r2SCAN predicts that Hf₄MnN₂ in No. 63 has a calculated density of 12.84 g/cm^3, an energy relative to competing phases of 62 meV atom⁻¹, an atomisation energy per atom of 6.60 eV atom⁻¹ and a DOS at the Fermi level of 0.39 per eV per atom. HSE06 gives Tl₂TiTeO₆ in No. 146 a calculated band gap E_g of 2.08 eV.